When the (11-20) surface of Zr2Ni3Sn2 [R3m] (8.7 Å film) is calculated with GGA-PBEsol, the mean density of states in a window of roughly ±0.2 eV centred on E_F is 0.822 states/eV per atom.

When Al2InSi3C3N3 [P31m] is calculated with WC (remark: doubtful), the reciprocal of the direction-averaged inverse hole effective mass is 0.742 m0.

When Pt5Ni4 [C2/m] is calculated with r²SCAN+rVV10, the mean density of states in a window of roughly ±0.2 eV centred on E_F is 1.055 states/eV per atom, the spin polarization around the Fermi energy is -64.34 % and the maximum local spin moment is 0.968 Bohr magnetons.

When Rb2N3I [P4/mbm] is calculated with r²SCAN, the calculated band gap is 4.67 eV.